First-principles data

Compound; Theory; Remark; Result
Rh on BAs(110); DFT (r2SCAN); -; interface energy -0.09 J/m²
rhombohedral RbSmO2(10-14) on a c-BN(110) substrate; r2SCAN+rVV10 with HSE06 band edges; 4f levels left out; "valence offset (film less substrate) -0.97 eV; conduction offset (film less substrate) -1.87 eV"
cubic ScN(100) on a rhombohedral KNdTe2(10-14) substrate; r2SCAN+rVV10 with HSE06 band edges; 4f levels left out; "valence offset (film less substrate) -0.20 eV; conduction offset (film less substrate) -0.87 eV"
cubic LaB6(111) on top of rhombohedral YOF(0001); r2SCAN+rVV10; this method failed a lab check: work of separation; work of separation 0.50 J/m²
β-Ta2N(0001)/cubic SiC2N4(111) Schottky contact; r2SCAN+rVV10 with HSE06 band edges; this method failed a lab check: a barrier's change between two metals on one substrate; "electron barrier 3.28 eV; hole barrier 2.29 eV"
hexagonal CrSi2(10-10) on top of TiO2(110) [P42/mnm]; r2SCAN+rVV10; -; shortest distance across 1.71 Å
GaLaO3 on a single-layer WSe2 substrate; dielectric-dependent PBE0; "a learned potential made the glass; this method failed its lab check"; theoretical insulator gap 5.277 eV
tetragonal BaSrTi2O6(100) [perovskite (110)] on an orthorhombic Sc2Te3(001) substrate; r2SCAN+rVV10 with HSE06 band edges; -; "valence offset (film less substrate) -2.69 eV; conduction offset (film less substrate) 0.29 eV"
P6/mmm ScB2(11-20) on Cm AlGa3N4(010) [wurtzite (11-20)]; r2SCAN+rVV10; -; "shortest distance across 1.64 Å; interface dipole 0.07 eV"
orthorhombic Pd2B(110) on top of rhombohedral MoB2(01-12); r2SCAN+rVV10; -; "work of separation 4.07 J/m²; shortest distance across 2.18 Å; contact potential 0.07 eV"
orthorhombic SrRuO3(100) on top of tetragonal SnO2(100); r2SCAN+rVV10; -; "shortest distance across 1.91 Å; interface dipole -1.86 eV"
film of V3B2 on Ga2AsP(001); DFT (r2SCAN); -; interface energy 1.05 J/m²
orthorhombic TiP2S6(100) on top of orthorhombic Ta3N5(110); r2SCAN+rVV10; -; "work of separation 0.26 J/m²; shortest distance across 2.74 Å; interface dipole -0.37 eV"
hexagonal MoSe2(0001) on a tetragonal MgF2(101) substrate; r2SCAN+rVV10 with HSE06 band edges; -; "valence offset (film less substrate) 5.25 eV; conduction offset (film less substrate) -2.98 eV"
tetragonal Ni3P(110)/tetragonal InGaSb2(100) [zincblende (110)] Schottky contact; r2SCAN+rVV10 with HSE06 band edges; this method failed a lab check: a barrier's change between two metals on one substrate; "electron barrier -0.04 eV; hole barrier 0.15 eV"
orthorhombic RuSb2(010) on top of cubic GaSb(110); r2SCAN+rVV10; -; "work of separation 1.34 J/m²; shortest distance across 2.65 Å; interface dipole 0.16 eV"
cubic TiIr3(100) on top of cubic GaSb(100); r2SCAN+rVV10; -; "shortest distance across 2.49 Å; interface dipole 0.72 eV"
VPt2 on AlGaN2(000-1); DFT (r2SCAN); -; interface energy 2.10 J/m²
film of PdIn on ZnTe(001); DFT (r2SCAN); -; interface energy 0.76 J/m²
film of Cd on AlGaN2(10-10); DFT (r2SCAN); -; interface energy 1.53 J/m²
I4/mmm SrO2(001) on R-3m GeSb2Te4(0001); r2SCAN+rVV10 with HSE06 band edges; -; valence offset (film less substrate) -1.55 eV
Au(111) on Ti-ended Ti2AlN(0001) (211 MAX structure); r2SCAN+rVV10; this method failed its lab check; "work of separation 4.64 J/m²; work of adhesion (at most twice the metal's surface energy) 2.45 J/m²; contact angle 0 degrees"
cubic PbSe(110) on top of zircon-type HfSiO4(100); r2SCAN+rVV10; -; "work of separation 0.91 J/m²; shortest distance across 2.34 Å; interface dipole -0.63 eV"
Pnma BaCO3(001) on C2/c BiVO4(11-1); r2SCAN+rVV10; -; "work of separation 0.80 J/m²; shortest distance across 2.64 Å; interface dipole -1.74 eV"
film of TaSn2 on GaN(000-1); DFT (r2SCAN); -; interface energy 0.56 J/m²
P63/mmc Ti(10-10) on P42/mnm MgF2(100); r2SCAN+rVV10; this method failed a lab check: work of separation; work of separation 1.45 J/m²
trigonal La2O2S(0001) on an orthorhombic GeF2(101) substrate; r2SCAN+rVV10 with HSE06 band edges; -; "valence offset (film less substrate) 0.99 eV; conduction offset (film less substrate) -0.07 eV"
CuZn(110) on La2SiO5(−101) (X1 oxyorthosilicate structure); r2SCAN+rVV10; -; spacing 2.11 Å
cubic Mg2Ge(110) on a rhombohedral InF3(01-12) substrate; r2SCAN+rVV10 with HSE06 band edges; -; "valence offset (film less substrate) 6.18 eV; conduction offset (film less substrate) 0.16 eV"
P6/mmm SrAg5(0001) on P-3m1 La2O3(0001); r2SCAN+rVV10; this method failed a lab check: work of separation; work of separation 0.75 J/m²
R-3m GeSb2Te4(0001) on Fd-3m Si(111); r2SCAN+rVV10; -; shortest distance across 2.66 Å
bilayer HfNCl; r2SCAN+rVV10; -; "work of separation 0.248 J/m²; shear stiffness 11.3 GPa/nm; gap between the layers' outermost nuclei 3.024 Å"